First-principles data

an isolated pair of neutral Ar and I atoms, lowest electronic state found, the interaction energy over the bare nuclei's repulsion; scalar-relativistic r2SCAN (remark: not checked against measurements); screening function (0.6 Å apart) 0.0436; screening function (0.7 Å apart) 0.0307; screening function (0.8 Å apart) 0.0225; screening function (0.9 Å apart) 0.0170; screening function (1 Å apart) 0.0130; screening function (1.1 Å apart) 0.00999
transition state of the gas-phase reaction Hf(CH3)2Cp2 + SiH3NHSiH3 → Hf(N(SiH3)2)(CH3)2Cp + CpH, singlet path; second reactant: a molecular model of an imide bridge; surface modeled: silicon nitride; ωB97X-D3(BJ); Hf-C distance (breaking bond) 2.70 Å; Hf-C Mayer bond order (breaking bond) 0.62; H-N distance (breaking bond) 1.41 Å; H-N Mayer bond order (breaking bond) 0.26; Hf-N distance (forming bond) 2.21 Å; Hf-N Mayer bond order (forming bond) 0.59
bare C54-TiSi2(001), surface Si atom (bonded to Si and 4 Ti, and to Ta of the adsorbate; 0.1 Å below the adsorbate-free surface's top heavy atom; one of 2 alike) beside reacted TaCl5 (split into Cl4Ta (on Si and Ti) and Cl (on Ti)), coverage 0.64 per nm²; PBEsol ΔSCF on r2SCAN+rVV10 geometries (remark: its lab check passed, but had no case like this; the thin slab distorts; the surface is metastable, as it has a lower form; other products may be lower); core-level Si 2p3/2 binding energy (from the Fermi level, calibrated to one measured line) 99.24 eV; core-level Si 2p3/2 binding-energy shift (relative to the substrate's own line) 0.09 eV
gaseous In(tBu)2, name: bis(tert-butyl)indium; binary-encounter-Bethe (BEB) theory on Hartree-Fock orbitals with an ωB97M-V threshold (remark: not checked against measurements); total electron-impact ionization cross section at 50 eV 24.7 Å²; total electron-impact ionization cross section at 70 eV 26.1 Å²; total electron-impact ionization cross section at 100 eV 25.3 Å²; total electron-impact ionization cross section at 200 eV 20.1 Å²; total electron-impact ionization cross section at 500 eV 11.8 Å²; total electron-impact ionization cross section at 1000 eV 7.20 Å²
polar orthorhombic (Pca21) HfO2 with Mg on 3.12% of the cation sites and compensating vacancies on 1.56% of the O sites, (111) film at +2% biaxial strain, one quasi-random Hf31MgO63 cell, uniform polarization reversal with oxygen crossing the cation planes, through Pbcm; r2SCAN+rVV10; mean travel of the anions relative to the cations 0.747 Å; effective charge of an anion over its travel -2.02 e
Cl on O's site in amorphous InGaZnO4 (cooled at 270 K/ps), mean over sites; r²SCAN (remark: a learned potential made the glass; not checked against measurements; the sites that gave a value needn't be typical); reaction energy of filling the O vacancy (negative if favourable) (from ½Cl2, charge 0 when empty and +1 when filled, Fermi level at the conduction band minimum) -2.25 eV; reaction energy of filling the O vacancy (negative if favourable) (from ½Cl2, charge +2 when empty and +1 when filled, Fermi level at the conduction band minimum) -2.00 eV
Rh6 cluster adsorbed on monolayer MoSe2, not reacted with the substrate; HSE06+D3(BJ)//r2SCAN+rVV10 (remark: the same calculation in r2SCAN+rVV10 missed its lab check; the flat form isn't level); energy of the heaped or upright form less the flat-lying form -0.53 eV
O(2×1)/Mo(110) with threefold-hollow adsorption at θ_O = 0.5, surface Mo atom (bonded to 2 O and 10 Mo, and to F of the adsorbate; 1.1 Å below the adsorbate-free surface's top heavy atom; one of 3 alike) beside reacted SF6 (split into F3S (on O) and 3 × F (on Mo)), adsorbed at an areal density of 0.89/nm²; r2SCAN on r2SCAN+rVV10 geometries (remark: other products may be lower); Bader charge of Mo (ground state) 0.86 e; Bader charge of Mo (with the core hole, counting its charge) 0.39 e; range of the initial-state Mo 3d5/2 shifts over the like atoms (highest less lowest) 0.10 eV
F at an interstitial site in amorphous In-Ga-Zn oxide (In:Ga:Zn = 5:1:3 at. ratio), site of a twofold-coordinated fluoride anion at charge -1, F–In and F–Zn distances of 2.14 and 2.21 Å respectively, Fermi energy at the conduction band edge, with respect to ½F2; HSE06 (relaxed in HSE06) (remark: a learned potential made the glass; not checked against measurements; one site in one model); formation energy (charge -1) -2.80 eV
H-terminated GaP(001)-(2×2), reaction AsH3(g) + H* → AsH2* + H2(g) (exchange with a surface group; the molecule's H atom bonds to the surface group's H atom, and the rest of the molecule stays on the surface) at a surface P atom, one hydrogen atom per dimer, 1.18 nm² surface cell; r2SCAN+rVV10 (remark: not checked against measurements); activation barrier (from the adsorbed state) 1.34 eV; transition-state energy (relative to the separated reactants) 1.07 eV; reverse barrier (from the adsorbed products) 0.69 eV; overall barrier (largest rise from any state to a later one, desorption included) 1.34 eV
electron-attachment-induced fragmentation of vapor-phase AlHFCl into AlFCl⁻ and neutral H; B2GP-PLYP-D3(BJ)//ωB97X-D3(BJ) (remark: not checked against measurements); thermochemical threshold energy at 0 K 1.42 eV
gas-phase reaction Bi(OtBu)3 → Bi(OH)(OtBu)2 + Me2C=CH2; PBE0-D3(BJ); magnitude of the transition state's imaginary frequency 1491 cm-1; C-H distance in the transition state (breaking bond) 1.286 Å; O-C distance in the transition state (breaking bond) 2.133 Å; O-H distance in the transition state (forming bond) 1.348 Å
dissociation C2H5NO2 ⇌ C2H4NO2⁻ + H⁺ in water, ligand, in any protonation state: acetohydroxamate; ωB97M-V/SMD//B3LYP-D4 with 12 explicit outer waters plus a DLPNO-CCSD(T) correction found without them (remark: the method's mean absolute error on like measurements is 1.0 log units); pKa at 25 °C 7.7
the aqueous cleavage of the Si-C bond of SiF3-CH3 (a cluster model of a low-k organosilicate) by HF2⁻, no further explicit waters, etchant at 1 mol/L, associative path; PBE0-D3(BJ)/SMD//B3LYP-D4 (remark: this method missed its lab check; with so few waters the separated reactants lie too high, so the etchant seems too reactive); Gibbs energy barrier at 25 °C (largest rise from the reactants or any minimum reached first) 111.6 kJ/mol; log10 of the Eyring rate per bond in s⁻¹ (25 °C, 1 mol/L of etchant) -6.7
Ru (0001), bare, pentakis(dimethylamido)tantalum adsorbed on a full inhibitor layer of butanethiol (bound by BuSH → C4H9S* + ½ H2; 5.7 per nm²), less one molecule per cell,, cell footprint 1.57 nm², gas pressure set to 10 Pa; transition-state theory on optB88-vdW//r2SCAN+rVV10 (remark: not checked against measurements; with estimated vibrations); log10 of the equilibrium fractional coverage by the intact molecule, ignoring reactions (250 °C) -7.3
GaN, (P_{N} + Ge_{Ga}) complex, charge +1, atom: N with 1 Ge at 1.88 Å and 3 Ga at 1.96 to 2.00 Å, 1.9 Å from the defect; r2SCAN ΔSCF (remark: such values missed their lab check); core-level N 1s binding-energy shift (relative to the perfect crystal) 0.89 eV; initial-state part of the N 1s shift (relative to the perfect crystal) 0.96 eV; final-state (screening) part of the N 1s shift (relative to the perfect crystal) -0.07 eV